{"compound": "PbTi2O6", "space_group": "C2/m", "system": "neutral Ti vacancy, Ti-rich", "method": "DFT (r2SCAN)", "total magnetic moment change ΔM [μ_B]": 0.0}
{"compound": "Ca2Au2InAl3", "space_group": "Cm", "system": "(100) surface, ending in Ca over In", "method": "DFT (r2SCAN)", "WF [eV]": 2.98}
{"compound": "CsCuS4", "space_group": "P212121", "system": "N on S's site, site 4a at 0.15 0.36 0.85", "method": "r2SCAN+rVV10 with HSE06 band edges", "unpaired electron count at charge +1": 0.00, "unpaired electron count at charge 0": 1, "unpaired electron count at charge -1": 0.00}
{"compound": "(001) monoclinic Ba3Ce2(CO3)5F2 surface", "space_group": "C2/m", "system": "F termination above Ba, from the bulk band edges", "method": "hybrid DFT (HSE06)", "ionisation energy [eV]": 4.66}
{"compound": "GaSb", "system": "Sb vacancy complexed with a H interstitial defect (V_Sb–H_i)", "method": "hybrid DFT (HSE06)", "remark": "v_Sb–H_i can rearrange into a lower defect", "total magnetic moment in charge state +2 [μ_B]": 0, "total magnetic moment in charge state 0 [μ_B]": 0}
{"compound": "rhombohedral ordered Ga1.5Al0.5O3", "space_group": "R-3", "system": "O self-interstitial (O_i)", "method": "r2SCAN with HSE06 band edges", "unpaired electron count at charge +2": 2, "unpaired electron count at charge +1": 1, "unpaired electron count at charge 0": 0.00, "unpaired electron count at charge -2": 0.00}
{"compound": "SnTe0.625S0.375", "space_group": "Pnma", "system": "random alloy", "method": "r2SCAN+rVV10", "average volume per atom [Å3/atom]": 29.7}
{"compound": "Ge", "system": "single vacancy complexed with an O interstitial defect (V_Ge–O_i)", "method": "DFT (r2SCAN)", "(0/-) acceptor level above the valence band [eV]": 0.14, "(-/2-) double acceptor level above the valence band [eV]": 0.40}
{"compound": "CdC12N2H10Br2", "space_group": "P-1", "system": "(100) surface, ending in Br over H", "method": "r2SCAN+rVV10", "offset of occupied surface levels above the VB edge [eV]": 0.27, "directionally averaged tensile surface stress [N/m]": 0.2}
{"compound": "(010) monoclinic CaS3O10 surface", "space_group": "P21/c", "system": "O (out of SO) termination above O, O, S (out of SO) and SO, from the bulk band edges", "method": "DFT (r2SCAN)", "electron affinity [eV]": 3.11}
{"compound": "monoclinic LiPrO2", "space_group": "P21/c", "method": "r2SCAN with HSE06 band edges", "remark": "only lower bounds", "n-type doping limit below the CBM [eV]": 0.22}
{"compound": "monoclinic HfSe3", "space_group": "P21/m", "system": "Se-site F (F_Se), site 2e at 0.74 0.25 0.45, in the growth that favours it most", "method": "r2SCAN+rVV10 with HSE06 band edges", "formation energy (charge +1, Fermi level at VBM) [eV]": 0.86, "formation energy (charge 0, Fermi level at VBM) [eV]": 1.76}